Computed values

With r²SCAN0, we obtain for Pb3Sn3S5Se in Cm (remark: doubtful) a theoretical widest band gap in the vicinity of the Fermi level of 0.741 eV and a theoretical E_LUMO − E_HOMO of 0.741 eV.
Calculations on Hg substituting for Cd in SrCdPI in Pmm2 (1 in 8) with HSE06@PBE yield a theoretical widest band gap in the vicinity of the Fermi level of 1.755 eV and a theoretical E_LUMO − E_HOMO of 1.755 eV.
Calculations on InGa2AlO6 in R3 with PBEsol yield a theoretical widest band gap in the vicinity of the Fermi level of 2.694 eV and a theoretical E_LUMO − E_HOMO of 2.694 eV.
Calculations on a neutral vacant mercury site (site 1 of 2) in MgCd2Hg3S6 in Cm (36 atoms per supercell) with HSE06 (remark: doubtful: the k-mesh, or the interpolation on it, may be too coarse) yield a theoretical widest band gap in the vicinity of the Fermi level of 1.195 eV, a net magnetic moment of the simulation cell (spin only) of 2 Bohr magnetons and a maximum site-projected spin moment of 0.208 Bohr magnetons.
Calculations on rocksalt SrS with HSE06 yield a theoretical widest band gap in the vicinity of the Fermi level of 3.481 eV and a theoretical E_LUMO − E_HOMO of 3.481 eV. Measurements on it find a band gap of 4.1 eV (298 K).
With HSE06@PBE, we obtain for gray selenium (Se) a theoretical widest band gap in the vicinity of the Fermi level of 1.058 eV and a theoretical E_LUMO − E_HOMO of 1.058 eV. When it is measured, the band gap is 1.8 eV (298 K).
With RPBE, we obtain for a neutral vacant cadmium site in defect chalcopyrite CdGa2Te4 in I-4 (35 atoms per supercell) a theoretical widest band gap in the vicinity of the Fermi level of 1.200 eV and a theoretical E_LUMO − E_HOMO of 0.000 eV.
Calculations on neutral aluminum on the gallium site in MgGaAlO4 in Imma (28 atoms per supercell) with PBE0@PBE yield a theoretical widest band gap in the vicinity of the Fermi level of 6.657 eV and a theoretical E_LUMO − E_HOMO of 6.657 eV.